We ran PBEsol ΔSCF on r²SCAN+rVV10 geometries on a C atom (in C5O5W; bonded to O and W, and to Rh of the surface; one of 2 alike) of the adsorbed product of the step W(CO)5* → W(CO)4* + CO* (earlier: W(CO)6 dissociates at its bond to CO) on bare Rh(111) (coverage 1.01 per nm²) (remark: its lab check passed, but had no case like this; the product may have lower forms) and found that its binding energy of the C 1s photoemission line (zero at the Fermi level, calibrated using one measured line) is 285.48 eV.

When an O atom (bonded to 3 In and 1 Zn; 3.89 Å from the defect) at an O vacancy holding one H (charge -1; as H on metal; the missing O was bonded to 1 In, 1 Ga and 2 Zn; nearest metals Zn at 1.7 Å, Ga at 2.0 Å, Zn at 2.3 Å, In at 2.5 Å and Zn at 3.2 Å) in amorphous InGaZnO4 of low density (4.75 g/cm³) is calculated with r2SCAN meta-GGA (remark: not checked against measurements; a learned potential made the glass; it may ionize in a larger cell; metals trap two of the electrons, and in HSE06 such forms are almost never as stable as charge +1; without the cell's charged background, about 0.2 eV higher per unit of positive charge; with the core hole its sign may differ), the O 1s binding energy shift in the initial-state approximation, relative to the O mean in the pristine film is -0.05 eV and the O 1s binding energy shift without final-state effects, relative to the same atom in the absence of the defect is -0.04 eV.

We ran r²SCAN+rVV10 on O-deficient t-Hf0.5Zr0.5O2 (P42/nmc) with 1.56% of O sites vacant and uncompensated (clamped to the polar phase's (111) plane at 0% biaxial strain, in its own lowest orientation, one quasi-random Hf16Zr16O63 cell) (remark: not checked against measurements) and found that its minimum pseudocubic lattice parameter is 5.059 Å, its middle pseudocubic lattice parameter is 5.059 Å and its largest pseudocubic lattice parameter is 5.192 Å.

We ran LAK on r²SCAN geometries on an O atom (bonded to 1 In and 2 Ga; 3.62 Å from the defect) at an O vacancy holding one H (charge -1; as H on metal; the missing O was bonded to 1 In and 2 Ga; nearest metals In at 1.5 Å, Ga at 1.7 Å, Ga at 2.7 Å, Ga at 3.5 Å and In at 3.7 Å) in amorphous ternary oxide containing indium and gallium in a mole ratio of 1 to 1 (remark: such values missed their lab check; a learned potential made the glass; metals trap two of the electrons, and in HSE06 such forms are almost never as stable as charge +1) and found that its ¹⁷O quadrupole coupling constant (C_Q) is 5.20 MHz.

When the reaction OH* + BuPO3H2 → O2P(OH)Bu* + H2O (BuPO3H2 = butylphosphonic acid) on non-crystalline Al2O3 with 7.2 surface OH groups per square nanometer (1.11 nm² cell) is calculated with r²SCAN+rVV10 (remark: not checked against measurements; one patch of a glass that a learned potential made; the path is probably at a poor site; the slab has a lower form), the energy of the separated products relative to the separated reactants, with surface annealing is -1.19 eV.

We ran DFT (PBEsol) on the Au_4 cluster on a 1T-HfS2 monolayer (lowest form found, unreacted with the surface) (remark: the same calculation in r2SCAN+rVV10 missed its lab check) and found that its energy per metal atom referenced to the bulk phase of the metal is 1.36 eV, its binding energy per atom relative to free atoms (positive = bound) is 2.38 eV and its energy cost of dividing into two surface-bound clusters with 2 and 2 atoms is 1.29 eV.

When wurtzite GaN doped with 50% Sc on the cation sites ((0001) film at -1% biaxial strain, one quasi-random Ga24Sc24N48 cell) is calculated with DFT (PBEsol) (remark: not checked against measurements), the thickness-extensional coupling factor squared, k_t² is 18.2 %.

We ran a collision-limit estimate on ωB97M-V//PBE0-D3(BJ) with Lindemann falloff on the gas-phase reaction Al(MeCp) → Al + MeCp (remark: not checked against measurements) and found that its log10 of the upper-bound rate coefficient in s⁻¹ (300 °C, 100 Pa N2 buffer gas) is -18.2.

We ran ωB97X-D3(BJ) on the vapor-phase reaction of allyl(cyclopentadienyl)nickel with Si2H6 yielding cyclopentadienylnickel hydride and CH2CHCH2SiH2SiH3 and found that its Ni–C interatomic distance for the bond that reacts in the first reactant is 1.94 Å, its MBO of the reacting Ni–C bond in reactant 1 is 1.96, its Hirshfeld charge of Ni in the first reactant is 0.10 e, its d(Si–H) of the reacting bond in the second reactant is 1.49 Å, its Si–H Mayer bond order in the second reactant (reacting bond) is 0.95 and its Hirshfeld stockholder charge on the Si atom where the second reactant reacts is 0.2 e.

We ran PBE0-D3(BJ) on gaseous Ir(acac)(CO)2 (acac: acetylacetonate) and found that its μD is 4.69 D, its HOMO energy level is -6.84 eV, its calculated ΔE_HOMO-LUMO is 5.11 eV, its zero-point energy (ZPE) is 345.7 kJ/mol and its standard absolute entropy, 298 K is 473 J/(mol K).

When Ru_i in amorphous TiB2 (relaxed from the largest voids, mean over sites) is calculated with r2SCAN meta-GGA (remark: this method missed its lab check; a learned potential made the glass; the glass settled further at some sites; a lower path may be missing; single hops understate the barrier to diffusion), the Em of the easiest single hop is 2.27 eV and the E_sol at the TS of the minimum-barrier hop (vs. bulk Ru) is 1.21 eV.

When the reaction MoCp2H2 → MoH(C5H5)2* + H* (MoCp2H2 = bis(cyclopentadienyl)dihydridomolybdenum) at a full inhibitor layer of acetylacetone (enol) (bound by Hacac → C5H7O2* + ½ H2; 2.7 per nm²), less one molecule per cell, on clean W(110) (1.48 nm² cell) is calculated with optB88-vdW//r²SCAN+rVV10 (remark: not checked against measurements; an unconfirmed saddle), the ETS − E(separated reactants) is -2.26 eV and the transition-state destabilization by the inhibitor (positive if raised), inhibited minus uninhibited surface at their respective best sites is 2.01 eV.

We ran r2SCAN meta-GGA on the Si_N-V_N complex in β-Si3N4 (charge 0, on the N site with 3 Si at 1.73 Å and the N site with 3 Si at 1.73 to 1.74 Å, atom: N with 3 Si at 1.76 to 1.77 Å, 2.7 Å from the defect) (remark: leaves out electrons in basins with no nucleus) and found that its ground-state Bader charge of N is -2.28 e and its N Bader charge variation ΔQ with respect to the perfect lattice is 0.03 e.

When the reaction Ru(cymene)(chd)(g) + 16 (CH3)2NNH2(g) → Ru(s) + 16 CH3NCH2(g) + 16 HCN(g) + 27 H2(g) (chd: 1,3-cyclohexadiene, cymene: p-cymene) is calculated with ωB97M(2) with measured sublimation enthalpies (remark: the same calculation in ωB97M-V missed its lab check), the ΔH_298K for the reaction is 22.38 eV.

We ran rev-vdW-DF2 on CH3CH2CH3(ads) → CH3CH2CH2(ads) + H(ads) on the Ir(111) surface (remark: this method missed its lab check) and found that its Ea from the adsorbed reactant is 0.60 eV and its apparent activation energy relative to the gas-phase reactant is 0.18 eV.

When the gas-phase reaction Mo(C6H6)(CO)3 → Mo(C6H6)(CO)2 + CO is calculated with a collision-limit estimate on ωB97M(2)//PBE0-D3(BJ) (remark: not checked against measurements), the log10 k∞ (s⁻¹), upper bound, 200 °C is -5.4, the log10 k∞ (s⁻¹), upper bound, 300 °C is -1.3 and the log10 k∞ (s⁻¹), upper bound, 400 °C is 1.6.

We ran optB88-vdW//r²SCAN+rVV10 on the reaction HfCl4 → HfCl3* + Cl* at a full inhibitor layer of hexanethiol (bound by HexSH → C6H13S* + ½ H2; 6.1 per nm²) on bare Cu(111) (1.48 nm² cell) (remark: not checked against measurements; an inhibitor lifts off the surface, over an unknown barrier; from a constrained structure, not a true saddle; includes a rearrangement of the surface; the inhibitors move aside, over an unknown barrier; the top may be a constrained point on the way into the layer) and found that its ETS − E(separated reactants) is 1.53 eV, its surface reaction barrier starting from the adsorbed state is 1.92 eV and its transition-state destabilization by the inhibitor (positive if raised), inhibited minus uninhibited surface at their respective best sites is 2.24 eV.

We ran BEEF-vdW on rev-vdW-DF2 geometries on an ordered monolayer of the thiol C12H10S (R-SH → RS* + ½ H2, R = biphenyl-4-yl) on clean Mo(110) (3.58 molecules per nm², 1 per cell) (remark: this kind of calculation missed its lab check; such changes were mostly too negative) and found that its WF shift vs. uncoated substrate is -1.06 eV.

When an O atom (neighbours Ga at 1.83 Å (which has 4 O), Ga at 1.85 Å (4 O), In at 2.18 Å (5 O); 3.12 Å from the defect) at an O vacancy (charge +1; the missing O was bonded to 1 In and 2 Ga; nearest metals Ga at 2.1 Å, In at 2.1 Å, Ga at 2.6 Å, Ga at 2.9 Å and Ga at 3.4 Å) in amorphous ternary oxide containing indium and gallium in a mole ratio of 1 to 5 is calculated with HSE06 on r²SCAN geometries (remark: a learned potential made the glass; it may ionize in a larger cell; this form is never the stable one in HSE06), the s-orbital spin population in the atom's PAW sphere is 0.007 electrons and the α minus β p-electron population in the atom's PAW sphere is 0.014 electrons.

We ran r²SCAN ΔSCF on r²SCAN+rVV10 geometries on a surface Ni atom (bonded to 4 Si, and to C and Ga of the adsorbate; 0.5 Å above the adsorbate-free surface's top heavy atom) beside intact adsorbed GaMe3 on NiSi(010) (clean surface, Pnma indexing, b = shortest axis) (coverage 0.89 per nm²) (remark: its lab check passed, but had no case like this; the thin slab distorts; the surface is metastable, as it has a lower form; its calibration, in a metal, may not carry over; at best metastable, as a reacted form is lower) and found that its binding energy of the Ni 2p3/2 photoemission line (zero at the Fermi level, calibrated using one measured line) is 853.05 eV.

We ran DFT-LDA on perovskite SrTiO3 with 1 Ca for Ti and 1 O vacancy in 4 formula units (lowest arrangement found, stress-free, space group Cm, pseudocubic axes a ≤ b ≤ c) (remark: not checked against measurements; the perovskite cell is partly reconstructed; an anion lies between two sites, so this means little; the cell is polar, so this may be a frozen ferroelectric's response; omits the quantum motion that keeps real SrTiO3 non-polar; includes local shifts around the defects) and found that its ionic contribution to the polarization based on formal charges is 33.9 μC cm⁻².

We ran transition-state theory with Eckart tunneling on ωB97M-V//ωB97X-D3(BJ) on the gas-phase protolysis MoCp(CO)2(NO) + N2H4 → Mo(NH2NH)(CO)2(NO) + CpH (remark: this method missed its lab check on rates) and found that its log10 of the high-pressure-limit rate constant (cm³ molecule⁻¹ s⁻¹) at 100 °C is -33.5, its log10 of the high-pressure-limit rate constant (cm³ molecule⁻¹ s⁻¹) at 200 °C is -29.6, its log10 of the high-pressure-limit rate constant (cm³ molecule⁻¹ s⁻¹) at 300 °C is -27.1 and its log10 of the high-pressure-limit rate constant (cm³ molecule⁻¹ s⁻¹) at 400 °C is -25.3.

We ran ωB97M-V//r²SCAN+rVV10 on the reaction ZrCl3* + F* + SiCl4(g) → ZrCl4* + SiFCl3(g) at a top Zr atom (originally bonded to 6 F) on β-ZrF4 (100) facet (1.54 nm² cell) (remark: not checked against measurements; a state may be metastable) and found that its reaction energy ΔE for taking up the ligand is 0.30 eV.

We ran r2SCAN meta-GGA on a Si dangling bond backed by two Si and one Ge near the interface of the HfO2/SiO2 stack on Si0.75Ge0.25(001) strained to Si (0.4 Å into the Si0.75Ge0.25 from interface 1, the upper (001) face of Si0.75Ge0.25 against SiO2, total charge +1, reaction: Si-H → bare Si + H in a nearby bond) (remark: one path at one site in one model; the products have a lower arrangement; the same calculation in HSE06 missed its lab check) and found that its reverse reaction barrier is 0.48 eV.